DFT results

Hf2ZrWSi4 (Pmm2) by LAK → electronic DOS in a window of about ±0.2 eV centered on the Fermi energy 0.436 states/eV per atom
HfTaTi2Si4 (Pmmm) by PBEsol → electronic DOS in a window of about ±0.2 eV centered on the Fermi energy 0.557 states/eV per atom
fcc technetium by PBE → electronic DOS in a window of about ±0.2 eV centered on the Fermi energy 1.127 states/eV per atom, ⟨vF⟩ 6.686 10⁵ m/s, Hill-averaged shear modulus GH 139.9 GPa, modulus of elasticity (Hill average) 363.2 GPa, elastic stiffness c11 435.2 GPa, elastic stiffness c12 232.1 GPa [lab value: Tc (hcp, P63/mmc): shear modulus = 124 GPa (polycrystal, 78 K), Young's modulus = 328 GPa (polycrystal, 78 K)]
PbGe (F-43m), [111] axis strained uniaxially by +1.6% by r²SCAN+rVV10 → electronic DOS in a window of about ±0.2 eV centered on the Fermi energy 0.144 states/eV per atom, strain energy 1.839 meV atom⁻¹, σ_uniaxial (tensile > 0) 1.172 GPa
Mn3Co3Sn2 (Amm2), -2% biaxial strain in the (001) plane by LDA → electronic DOS in a window of about ±0.2 eV centered on the Fermi energy 1.376 states/eV per atom, spin polarization ratio near the Fermi energy -24.95 %, maximum site-projected spin moment 2.016 Bohr magnetons
AlB2-type ZrB2 (P6/mmm), +2.4% uniaxial strain along [11-20] by PBE → electronic DOS in a window of about ±0.2 eV centered on the Fermi energy 0.109 states/eV per atom, strain energy 9.069 meV atom⁻¹, σ_uniaxial (tensile > 0) 11.74 GPa
Ti2PtSe2Te4 (P3m1), [11-20] axis strained uniaxially by -3% by optB88-vdW → electronic DOS in a window of about ±0.2 eV centered on the Fermi energy 0.452 states/eV per atom
CaZn2BiSb (Pmmm) by PBE+D3(BJ) → electronic DOS in a window of about ±0.2 eV centered on the Fermi energy 0.395 states/eV per atom